DFT results

r2SCAN+U gives spinel magnesium manganese(III) oxide (I4_1/amd) a ρ_calc of 4.30 g/cc and a decomposition energy (negative if stable) of -9 meV/atom.
r2SCAN meta-GGA predicts that V2SCl2 (R3m) has a ρ_calc of 3.45 g/cc, a decomposition energy (negative if stable) of 3 meV/atom and a cohesive energy of 4.53 eV/atom.